Calculated properties

Rh(cod)Cp adsorbed on Rh(211) precovered with 7.9 NH per nm², 1.78 nm² cell, cod: 1,5-cyclooctadiene / RPBE//rev-vdW-DF2 (remark: the same calculation in rev-vdW-DF2 missed its lab check on clean surfaces; it binds differently on the clean surface) / change in adsorption energy relative to the clean surface (positive = weaker binding): 0.32 eV